Compound  Space group  System  Method  Result
Fe1 La3 Mn1 O14 Sb3  No. 166  -  BEEF-vdW  calculated Eg 0.00 eV
Mg2YPd3  P4/mmm  neutral Y vacancy, 24-atom cell  vdW-DF3-opt2  density of states N(E) averaged over approximately EF ± 0.4 eV 0.415 states/eV per atom